Calculated properties

[rVV10] hexachlorobenzene (C6Cl6), under biaxial strain of +1% in the (100) plane: electron effective mass = 0.72 m_e
[r2SCAN+rVV10+SOC] K2Li2HfS4 in C2/m, +2.25% shear strain between [010] and [001]: theoretical smallest direct gap = 1.853 eV